DFT results

O vacancy with added Cl near the amorphous HfO<sub>2</sub>/amorphous SiO<sub>2</sub> interface (z = 5.5 Å into amorphous HfO<sub>2</sub>, with z = 0 at interface 1) was studied in HSE06 (remark: one site in one model; a lower structure may be missing; not checked against measurements), where its E<sub>b</sub>(Cl) at constant q = +2 (vs. free Cl atom, E<sub>b</sub> > 0 means bound) equals 0.81 eV and its energy released on binding a free Cl atom, with the Fermi level at mid-gap of amorphous HfO<sub>2</sub> equals 3.10 eV.
a Si dangling bond (backed by three C) with added Cl near the interface of nitrided SiO2 on the polar faces of 4H-SiC (0.7 Å into the 4H-SiC from interface 1, the Si face, (0001), of 4H-SiC against nitrided SiO2) was studied in HISS (remark: one site in one model; the site was built around H, so may be tight; a lower structure may be missing; not checked against measurements), where its E<sub>b</sub>(Cl) at constant q = 0 (vs. free Cl atom, E<sub>b</sub> > 0 means bound) equals 4.23 eV, its E<sub>bind</sub> relative to an isolated Cl atom (Fermi energy at the 4H-SiC VBM, positive for exothermic binding) equals 2.41 eV, its binding energy relative to an isolated Cl atom with the Fermi level at midgap of 4H-SiC (positive = bound) equals 4.23 eV and its energy gain on capture of a neutral Cl atom from vacuum (Fermi level at the 4H-SiC conduction-band minimum, positive if exothermic) equals 3.86 eV.
Within HISS, a Si dangling bond (backed by three Si, a centre of the Pb family) with added Cl near the interface of Si(110) surface covered with SiO<sub>2</sub> (in the silicon, 0.8 Å away from interface 2) (remark: one site in one model; the site was built around H, so may be tight; a lower structure may be missing; not checked against measurements) is found to have an E<sub>b</sub>(Cl) at constant q = 0 (vs. free Cl atom, E<sub>b</sub> > 0 means bound) of 3.00 eV, an E<sub>bind</sub> (isolated Cl atom reference, E<sub>F</sub> = E<sub>VBM</sub>(Si), > 0 if bound) of 2.75 eV, a chlorine binding energy referenced to the free atom for a Fermi level in the middle of the silicon band gap (positive when bound) of 3.00 eV and a binding energy relative to an isolated Cl atom with the Fermi level at the Si conduction band minimum (positive = bound) of 3.00 eV.